Calculated properties

Q: What does scalar-relativistic PBE0 give for an isolated pair of neutral Ba and Hg atoms (lowest electronic state found, relative to the separate atoms) (remark: not checked against measurements)?
A: The V(r = 2.6 Å) is 1.352 eV, the V(r = 2.8 Å) is 0.762 eV, the V(r = 3 Å) is 0.464 eV, the V(r = 3.25 Å) is 0.136 eV and the V(r = 3.5 Å) is -0.016 eV.

Q: What does scalar-relativistic CCSD(T) give for the manganese–selenium neutral-atom pair in isolation (state: lowest found, energy reference: free atoms) (remark: not checked against measurements)?
A: The V(r = 0.9 Å) is 173.9 eV, the V(r = 1 Å) is 107.9 eV, the V(r = 1.2 Å) is 43.20 eV, the V(r = 1.3 Å) is 27.15 eV, the V(r = 1.4 Å) is 16.70 eV and the V(r = 1.5 Å) is 9.734 eV.

Task: estimate the scalar-relativistic ωB97M-V result for an isolated pair of neutral Mg and W atoms (lowest electronic state found, relative to the separate atoms) (remark: not checked against measurements; lacks spin-orbit coupling, which matters here).
Answer: V(r = 0.9 Å) 165.3 eV, V(r = 1 Å) 108.9 eV, V(r = 1.1 Å) 72.46 eV, V(r = 1.2 Å) 47.73 eV, V(r = 1.3 Å) 31.79 eV and V(r = 1.4 Å) 21.68 eV

Q: What does scalar-relativistic MP2 give for the magnesium–tellurium neutral-atom pair in isolation (state: lowest found, energy reference: free atoms) (remark: not checked against measurements)?
A: The V(r = 0.2 Å) is 11010.4 eV, the V(r = 0.25 Å) is 6790.5 eV, the V(r = 0.3 Å) is 4518.6 eV, the V(r = 0.35 Å) is 3153.0 eV, the V(r = 0.45 Å) is 1613.9 eV and the V(r = 0.5 Å) is 1193.7 eV.

Q: What does scalar-relativistic CCSD(T) give for the iron–silver neutral-atom pair in isolation (state: lowest found, energy reference: free atoms) (remark: not checked against measurements)?
A: The V(r = 0.3 Å) is 7854.6 eV, the V(r = 0.35 Å) is 5279.8 eV, the V(r = 0.4 Å) is 3672.4 eV, the V(r = 0.45 Å) is 2637.7 eV, the V(r = 0.5 Å) is 1944.5 eV and the V(r = 0.6 Å) is 1035.0 eV.

Task: estimate the scalar-relativistic PBE0 result for the arsenic–thallium neutral-atom pair in isolation (state: lowest found, energy reference: free atoms) (remark: not checked against measurements; lacks spin-orbit coupling, which matters here).
Answer: V(r = 1.8 Å) 5.105 eV, V(r = 2 Å) 1.306 eV, V(r = 2.2 Å) -0.564 eV and V(r = 2.4 Å) -1.297 eV

Task: estimate the scalar-relativistic PBE0 result for an isolated pair of neutral Cr and Ta atoms (lowest electronic state found, relative to the separate atoms) (remark: not checked against measurements).
Answer: V(r = 0.7 Å) 649.5 eV, V(r = 0.8 Å) 362.6 eV and V(r = 0.9 Å) 206.4 eV

Q: What does scalar-relativistic MP2 give for the silicon–rhodium neutral-atom pair in isolation (state: lowest found, energy reference: free atoms) (remark: not checked against measurements; far from CCSD(T), as second order isn't enough)?
A: The V(r = 2 Å) is -6.012 eV.

Q: What does scalar-relativistic CCSD(T) give for the titanium–cadmium neutral-atom pair in isolation (state: lowest found, energy reference: free atoms) (remark: not checked against measurements)?
A: The V(r = 0.3 Å) is 7064.5 eV, the V(r = 0.35 Å) is 4753.1 eV, the V(r = 0.4 Å) is 3329.1 eV, the V(r = 0.45 Å) is 2404.6 eV, the V(r = 0.5 Å) is 1785.8 eV and the V(r = 0.6 Å) is 1015.8 eV.

Q: What does scalar-relativistic MP2 give for an isolated pair of neutral Fe and Zr atoms (lowest electronic state found, relative to the separate atoms) (remark: not checked against measurements)?
A: The V(r = 0.8 Å) is 287.1 eV, the V(r = 0.9 Å) is 160.3 eV, the V(r = 1 Å) is 90.13 eV, the V(r = 1.1 Å) is 49.05 eV and the V(r = 1.4 Å) is -0.561 eV.

Task: estimate the scalar-relativistic MP2 result for the nickel–krypton neutral-atom pair in isolation (state: lowest found, energy reference: free atoms) (remark: not checked against measurements; far from CCSD(T), as second order isn't enough).
Answer: V(r = 1.4 Å) 13.81 eV, V(r = 1.5 Å) 7.549 eV, V(r = 1.6 Å) 3.636 eV and V(r = 1.8 Å) 0.442 eV

Task: estimate the scalar-relativistic CCSD(T) result for the silicon–bromine neutral-atom pair in isolation (state: lowest found, energy reference: free atoms) (remark: not checked against measurements).
Answer: V(r = 0.2 Å) 9278.5 eV, V(r = 0.25 Å) 5784.2 eV, V(r = 0.3 Å) 3757.9 eV, V(r = 0.35 Å) 2554.6 eV, V(r = 0.4 Å) 1815.3 eV and V(r = 0.45 Å) 1340.3 eV

Q: What does scalar-relativistic r²SCAN give for an isolated pair of neutral Xe and Cs atoms (lowest electronic state found, relative to the separate atoms) (remark: not checked against measurements)?
A: The V(r = 2.4 Å) is 5.351 eV, the V(r = 2.6 Å) is 2.969 eV, the V(r = 2.8 Å) is 1.626 eV, the V(r = 3 Å) is 0.878 eV, the V(r = 3.25 Å) is 0.399 eV and the V(r = 3.5 Å) is 0.180 eV.

Task: estimate the scalar-relativistic r²SCAN result for the potassium–technetium neutral-atom pair in isolation (state: lowest found, energy reference: free atoms) (remark: not checked against measurements).
Answer: V(r = 0.6 Å) 841.9 eV, V(r = 0.7 Å) 510.4 eV and V(r = 0.8 Å) 308.2 eV

Task: estimate the scalar-relativistic MP2 result for an isolated pair of neutral Na and Ru atoms (lowest electronic state found, relative to the separate atoms) (remark: not checked against measurements).
Answer: V(r = 2 Å) 0.672 eV, V(r = 2.2 Å) -0.302 eV and V(r = 2.4 Å) -0.771 eV

Q: What does scalar-relativistic r²SCAN give for the sodium–silicon neutral-atom pair in isolation (state: lowest found, energy reference: free atoms) (remark: not checked against measurements)?
A: The V(r = 0.8 Å) is 94.65 eV, the V(r = 0.9 Å) is 58.64 eV, the V(r = 1 Å) is 38.01 eV, the V(r = 1.1 Å) is 25.74 eV, the V(r = 1.2 Å) is 18.10 eV and the V(r = 1.3 Å) is 13.07 eV.